RPBE gives the (100) face of Ni2GaO4 in No. 227 a DFT (RPBE) adsorption energy for H* of -1.08 eV, a DFT (RPBE) adsorption energy for Cl* of -1.05 eV and a difference in energy of adsorption (H minus Cl) at the GGA-RPBE level of -0.03 eV.

RPBE predicts that Zr5Sn3O in No. 193 has a DFT (RPBE) adsorption energy for H* of -0.997 eV.

RPBE predicts that the (111) surface of MnB in Cmcm has a DFT (RPBE) adsorption energy for H* of -0.35 eV, a DFT-RPBE OH adsorption energy of -0.20 eV and a relative adsorption energy E_ad(H) − E_ad(OH) at the RPBE level of -0.14 eV.

RPBE predicts that the (100) face of Ti3O4 in No. 139 has a DFT (RPBE) adsorption energy for H* of 0.08 eV.

RPBE gives the (010) face of Mn2Co3Al in No. 65 a DFT (RPBE) adsorption energy for H* of -0.67 eV, a DFT (RPBE) adsorption energy for S* of -2.362 eV and a difference in energy of adsorption (H minus S) at the GGA-RPBE level of 1.69 eV.

RPBE gives the (0001) face of LaNi2Si in No. 166 a DFT (RPBE) adsorption energy for H* of -0.79 eV, a DFT-RPBE OH adsorption energy of -2.17 eV and a relative adsorption energy E_ad(H) − E_ad(OH) at the RPBE level of 1.38 eV.

RPBE predicts that the (11-22) face of Zr5Sb3S in No. 193 has a DFT (RPBE) adsorption energy for H* of -0.81 eV.

RPBE gives the (010) face of Zr4CuO2 in No. 63 (slab: large) a DFT (RPBE) adsorption energy for H* of -0.926 eV.

RPBE predicts that the (210) surface of UIrGe in Pnma has a DFT (RPBE) adsorption energy for H* of -0.42 eV, a DFT-RPBE CO adsorption energy of -1.327 eV and a relative adsorption energy E_ad(H) − E_ad(CO) at the RPBE level of 0.90 eV.

RPBE predicts that the (11-20) face of CdAlAsSe in No. 160 (remark: relaxed again to a volume 10% larger than its try's) has a DFT (RPBE) adsorption energy for H* of 0.66 eV.

RPBE gives the (110) face of Ti5Se4 in No. 87 a DFT (RPBE) adsorption energy for H* of 0.04 eV, a DFT-RPBE OH adsorption energy of -1.01 eV and a relative adsorption energy E_ad(H) − E_ad(OH) at the RPBE level of 1.06 eV.

RPBE predicts that Mg6Ge2Si in No. 71 (remark: +0.75 eV on another face) has a DFT (RPBE) adsorption energy for H* of 0.95 eV.

RPBE predicts that the (110) face of Sc3Ru4Al in No. 229 (slab: large) has a DFT (RPBE) adsorption energy for H* of -0.948 eV, a DFT-RPBE CO adsorption energy of -2.31 eV and a relative adsorption energy E_ad(H) − E_ad(CO) at the RPBE level of 1.36 eV.

RPBE predicts that zinc-blende GeSi (remark: −0.63 eV on another face) has a DFT (RPBE) adsorption energy for H* of -0.42 eV.

RPBE gives ScNi2Sb2 in No. 129 (remark: −0.34 eV on another face) a DFT (RPBE) adsorption energy for H* of -0.60 eV.

RPBE predicts that the (0001) face of K2Pd2Sb in No. 166 has a DFT (RPBE) adsorption energy for H* of 0.05 eV, a DFT (RPBE) adsorption energy for S* of -1.178 eV and a difference in energy of adsorption (H minus S) at the GGA-RPBE level of 1.22 eV.

RPBE predicts that the (010) face of Hf5ZrN5 in No. 12 has a DFT (RPBE) adsorption energy for H* of -0.46 eV, a DFT-RPBE OH adsorption energy of -1.604 eV and a relative adsorption energy E_ad(H) − E_ad(OH) at the RPBE level of 1.14 eV.

RPBE predicts that the (110) surface of Heusler Co2FeGe in Fm-3m has a DFT (RPBE) adsorption energy for H* of -0.56 eV, a DFT-RPBE OH adsorption energy of -0.14 eV and a relative adsorption energy E_ad(H) − E_ad(OH) at the RPBE level of -0.42 eV.

RPBE gives Mg2Cu in No. 70 a DFT (RPBE) adsorption energy for H* of -0.191 eV, a DFT-RPBE CO adsorption energy of -0.50 eV and a relative adsorption energy E_ad(H) − E_ad(CO) at the RPBE level of 0.31 eV.

RPBE gives the (10-11) surface of Y3Pd2 in R-3 a DFT (RPBE) adsorption energy for H* of -0.885 eV, a DFT-RPBE CO adsorption energy of -2.53 eV and a relative adsorption energy E_ad(H) − E_ad(CO) at the RPBE level of 1.65 eV.

RPBE predicts that the (112) face of D022 titanium trialuminide has a DFT (RPBE) adsorption energy for H* of -0.39 eV, a DFT-RPBE OH adsorption energy of -0.99 eV and a relative adsorption energy E_ad(H) − E_ad(OH) at the RPBE level of 0.60 eV.

RPBE predicts that tetragonal pentatungsten trisilicide has a DFT (RPBE) adsorption energy for H* of -0.79 eV, a DFT-RPBE OH adsorption energy of -1.261 eV and a relative adsorption energy E_ad(H) − E_ad(OH) at the RPBE level of 0.47 eV.

RPBE gives the (110) face of Cu3BeS4 in No. 121 a DFT (RPBE) adsorption energy for H* of -0.40 eV, a DFT-RPBE OH adsorption energy of 0.49 eV and a relative adsorption energy E_ad(H) − E_ad(OH) at the RPBE level of -0.90 eV.

RPBE predicts that the (0001) face of shandite-type Pd3Pb2S2 has a DFT (RPBE) adsorption energy for H* of 0.31 eV.